DFT results

Task: estimate the r2SCAN meta-GGA result for AgCuTi$_4$ [#123].
Answer: DOS within ~0.2 eV of E$_F$ 0.556 states/eV per atom, direction-averaged Drude plasma frequency 3.023 eV, ħω_p,ab 3.180 eV, Drude ħω_p (c-axis component) 2.682 eV, bulk resistivity × MFP, directional mean 18.24 10⁻¹⁶ Ω m² and (ρλ)_ab 16.32 10⁻¹⁶ Ω m²

Task: estimate the PBEsol+SOC result for AlZr$_4$ [#87].
Answer: DOS within ~0.2 eV of E$_F$ 1.267 states/eV per atom

Q: What does DFT (PBEsol) give for AlCa$_3$ [#221] (remark: doubtful)?
A: The DOS within ~0.2 eV of E$_F$ is 1.414 states/eV per atom.

Task: estimate the DFT (PBEsol) result for Ag$_2$RbH$_3$ [#71] (constrained to the RbNa$_2$H$_3$ lattice).
Answer: DOS within ~0.2 eV of E$_F$ 0.145 states/eV per atom

Task: estimate the r2SCAN meta-GGA result for In$_5$AgCa [#123].
Answer: DOS within ~0.2 eV of E$_F$ 0.393 states/eV per atom

Task: estimate the rSCAN result for AgY$_2$Cd [#123] ((001) in-plane biaxial strain of -1.2%).
Answer: DOS within ~0.2 eV of E$_F$ 0.745 states/eV per atom and Fermi velocity averaged over the Fermi surface 3.789 10⁵ m/s

Q: What does r2SCAN meta-GGA give for AgLu$_2$C [#166]?
A: The DOS within ~0.2 eV of E$_F$ is 0.782 states/eV per atom, the Fermi velocity averaged over the Fermi surface is 3.581 10⁵ m/s, the direction-averaged Drude plasma frequency is 4.092 eV, the ħω_p,ab is 4.327 eV, the Drude ħω_p (c-axis component) is 3.574 eV and the bulk resistivity × MFP, directional mean is 12.22 10⁻¹⁶ Ω m².

Task: estimate the r2SCAN meta-GGA result for RuCuGa2 [P4/mmm].
Answer: DOS within ~0.2 eV of E$_F$ 0.428 states/eV per atom, Fermi velocity averaged over the Fermi surface 6.046 10⁵ m/s, C11 278.4 GPa, C12 95.99 GPa, C13 148.5 GPa and C33 243.4 GPa